PBE run on monoclinic bismuth disulfide (BiS2) [C2/m, #12], (0 0 1) face, slab thickness = 22.0 Å finished: E_surf = 0.09 J/m^2
PBE run on hexagonal GaTi2 [P6_3/mmc, #194], (10-10) face, slab thickness = 11.6 Å (remark: doubtful: it includes the strain energy of another functional's geometry) finished: E_surf = 2.07 J/m^2
PET-OMat-S (machine-learned potential) run on cubic SnPd2Li [Fm-3m, #225], (1 1 0) face, slab thickness = 4.4 Å finished: E_surf = 0.81 J/m^2
PW91 run on C49 titanium disilicide [Cmcm, #63], (0 0 1) face, slab thickness = 8.8 Å (remark: doubtful: it includes the strain energy of another functional's geometry) finished: E_surf = 1.50 J/m^2
bond-order (force field) run on wurtzite cadmium selenide, (10-10) face, slab thickness = 15.2 Å finished: E_surf = 0.64 J/m^2
PET-OMat-S (machine-learned potential) run on orthorhombic NiTiSi2 [Pmmn, #59], (0 0 1) face, slab thickness = 14.5 Å finished: E_surf = 0.98 J/m^2
SevenNet-l3i5 (machine-learned potential) run on orthorhombic Pt2GeSi [Pmn2_1, #31], (1 0 0) face, slab thickness = 3.6 Å finished: E_surf = 0.84 J/m^2
PBE run on C40 CrSi2 [P6222], (0001) surface, 8.5 Å film (remark: doubtful) finished: E_surf = 1.88 J/m^2